Computed values

| formula | space group | system | method | remark | result |
|---|---|---|---|---|---|
| Co1 Cu1 Ti2 | No. 225 | - | AM05 | - | density of states within about 0.4 eV of the Fermi energy 1.222 states/eV per atom |
| Sc4Ir2CoNi | C2/m | - | r2SCAN | - | density of states within about 0.4 eV of the Fermi energy 0.511 states/eV per atom |
| Au5 Ca4 Si3 | No. 8 | neutral gold vacancy (site 3 of 5), 36-atom cell | mBEEF | doubtful: the average over energy may be far from the value at the Fermi level itself, and can even change the other way | density of states within about 0.4 eV of the Fermi energy 0.312 states/eV per atom |
| Hf1 P3 Rh6 Si1 | No. 174 | neutral rhodium vacancy (11-fold site), 33-atom cell | PBEsol | - | density of states within about 0.4 eV of the Fermi energy 0.457 states/eV per atom |
| gupeiite (triiron silicide) | - | copper-for-silicon substitution, 25% Cu | HSE03 | - | density of states within about 0.4 eV of the Fermi energy 0.484 states/eV per atom; spin polarization around the Fermi energy -50.17 %; net spin magnetisation per cell 34.12 μB; largest on-site spin moment 3.045 μB |
| Cr4 Hf1 Nb1 | No. 216 | cobalt-for-chromium substitution, 1 in 16 | r2SCAN | - | density of states within about 0.4 eV of the Fermi energy 0.853 states/eV per atom |
| Mo1 Ta7 | No. 10 | - | PBEsol | - | density of states within about 0.4 eV of the Fermi energy 1.206 states/eV per atom |
| Ge1 Si7 Ta1 W3 | No. 99 | - | LDA | - | density of states within about 0.4 eV of the Fermi energy 0.241 states/eV per atom |
| HfV3O8 | Pmmm | - | PBEsol | - | density of states within about 0.4 eV of the Fermi energy 0.563 states/eV per atom; spin polarization around the Fermi energy 91.43 %; largest on-site spin moment 0.947 μB |
| Cr1 Ir1 Pt2 | No. 123 | gallium-for-platinum substitution, 1 in 16 | GAM | - | density of states within about 0.4 eV of the Fermi energy 1.066 states/eV per atom; spin polarization around the Fermi energy 50.85 %; net spin magnetisation per cell 19.79 μB; largest on-site spin moment 2.852 μB |
| Sn5Ge3Si4 | Pm | In substituting for Sn (site 5 of 5), 1 in 10 | r2SCAN | - | density of states within about 0.4 eV of the Fermi energy 0.115 states/eV per atom |
| TiSi2 | P3212 | Mn substituting for Ti, 1 in 9 | HISS | - | density of states within about 0.4 eV of the Fermi energy 0.261 states/eV per atom |
| Ga2 In1 Ru1 Sc4 | No. 166 | - | SCAN+rVV10 | - | density of states within about 0.4 eV of the Fermi energy 0.418 states/eV per atom |
| Co1 Si4 | No. 152 | - | HISS | doubtful: the average over energy may be far from the value at the Fermi level itself, and can even change the other way | density of states within about 0.4 eV of the Fermi energy 0.168 states/eV per atom |
| Al1 Rh6 V1 | No. 123 | neutral hydrogen interstitial, 32-atom cell | r2SCAN | - | density of states within about 0.4 eV of the Fermi energy 0.724 states/eV per atom |
| A-site-ordered perovskite CaPd3V4O12 | - | tantalum-for-vanadium substitution, 1 in 8 | SCAN+rVV10 | - | density of states within about 0.4 eV of the Fermi energy 0.358 states/eV per atom; spin polarization around the Fermi energy 80.55 %; net spin magnetisation per cell 8 μB; largest on-site spin moment 1.245 μB |
| Ag2 As1 S1 Se3 Zn1 | No. 1 | - | r2SCAN | - | density of states within about 0.4 eV of the Fermi energy 0.307 states/eV per atom; Ag2ZnAsS4–Ag2ZnAsSe4 mixing energy (I-4 endmembers as reference) 1.633 meV per atom |
| Hf1 N1 W1 | No. 156 | neutral hafnium vacancy, 27-atom cell | r2SCAN | - | density of states within about 0.4 eV of the Fermi energy 0.402 states/eV per atom |
| CaIrO3 (calcium iridate) | No. 182 | platinum-for-iridium substitution, 1 in 6 | HSE06 | - | density of states within about 0.4 eV of the Fermi energy 0.244 states/eV per atom |
| PtAgCu5Al | R3m | Li substituting for Ag, 1 in 4 | HSE06 | - | density of states within about 0.4 eV of the Fermi energy 0.273 states/eV per atom |
| NbIr | P4/mmm | Lu substituting for Nb, 25% Lu | v2-sregTM | - | density of states within about 0.4 eV of the Fermi energy 0.886 states/eV per atom |
| C1 Fe1 In1 Ni2 | No. 123 | - | r2SCAN | not the ground state | density of states within about 0.4 eV of the Fermi energy 0.510 states/eV per atom; spin polarization around the Fermi energy -0.14 %; largest on-site spin moment 2.199 μB |
| Mg2 Pd6 Sc3 Y1 | No. 107 | - | r2SCAN | - | density of states within about 0.4 eV of the Fermi energy 0.492 states/eV per atom; Voigt–Reuss–Hill shear modulus 35.33 GPa; Young's modulus (Voigt–Reuss–Hill average) 95.51 GPa; MgSc2Pd3–MgY2Pd3 mixing energy (P4/mmm endmembers as reference) 11.28 meV per atom; polycrystalline Poisson's ratio ν (Hill average) 0.352; longitudinal sound speed in the polycrystalline material 4.674 km s⁻¹ |
| Hf6 N7 Ti1 | No. 148 | neutral titanium-on-hafnium antisite, 28-atom cell | HSE06 | - | density of states within about 0.4 eV of the Fermi energy 0.297 states/eV per atom |